Calculated properties

r2SCAN on HSE06 geometries predicts that the point defect Co_Al in alpha-aluminum oxide [R-3c] (charge -2, spin 1, about C3 symmetry, nucleus: Al with 6 O at 1.77 to 2.02 Å, 3.18 Å from the atom with the most spin, mean of 3 alike) (remark: the isotropic part lacks core polarization) has an isotropic ²⁷Al HFCC of -0.61 MHz and a b(²⁷Al) = (A_∥ − A_iso)/2 of 0.61 MHz.
HSE06 predicts that Ge_Al–Ca_Al in aluminum nitride (AlN) (charge -1, spin 1/2, about C1 symmetry, nucleus: Al with 4 N at 1.81 to 1.92 Å, 3.28 Å from the atom with the most spin) (remark: this charge is never the stable one; the isotropic part lacks core polarization) has an isotropic ²⁷Al HFCC of 15.5 MHz and a b(²⁷Al) = (A_∥ − A_iso)/2 of 1.62 MHz.